First-principles data

We ran PBE0@PBE on cubic K3AuO (space group Pm-3m) (-1.5% biaxial strain in the (001) plane) and found that its computed bandgap is 2.55 eV.
We ran LDA on rhombohedral KTlO2 (space group R-3m) and found that its computed bandgap is 0.99 eV.